1. Mg3ZnS4 (Pmn21): a learned potential, harmonic, on a structure that the potential relaxed and DFT didn't lowest zone-center optical phonon frequency (MLIP, imaginary shown as negative) 74 1/cm, MLIP highest zone-center phonon frequency without the non-analytical correction 374 1/cm, lowest cell-doubling zone-boundary phonon frequency (MLIP, imaginary modes shown as negative) 56 1/cm, largest imaginary phonon frequency from a machine-learning potential (given as negative, 0 if none) 0 1/cm, upper limit of the phonon spectrum predicted by an ML potential 438 1/cm, mean phonon frequency ⟨ω⟩ (MLIP) 243 1/cm
2. cubic Na$_3$AlH$_6$: AFQMC on cohesion (against r2SCAN) ΔE$_{coh}$ (AFQMC − DFT) 0.03 eV per atom
3. cubic LaReN$_3$ (#221): DFT-PBE density ρ 9.83 g/cm^3, formation energy with respect to competing phases 7 meV atom⁻¹, energy of cohesion 6.33 eV per atom, electronic DOS g(E$_F$) 0.22 per eV per atom
4. monoclinic Ba$_5$Pb$_{11}$F$_{32}$ (#6): PBE0 V/N 17.2 Å³ per atom
5. Heusler ScAg$_2$In: DFT-r2SCAN formation enthalpy -0.34 eV per atom
6. rhombohedral LuCuO$_2$ (#166): DD-r2SCANH with spin-orbit coupling offset of the lowest direct gap above the band gap computed with DD-r²SCANH 0.13 eV
7. tetragonal AgCd$_2$InSe$_4$ (#121): r2SCAN+rVV10 V/N 28.0 Å³ per atom
8. Gd2BeSi2 (P4/mbm): DFT-r2SCAN largest atom-resolved magnetic moment 7.12 Bohr magnetons, saturation magnetization 0.00 T, unsigned degree of spin polarisation at E$_F$ 0.0 %, energy of the lowest non-ferromagnetic order relative to the ferromagnetic state -26 meV per magnetic atom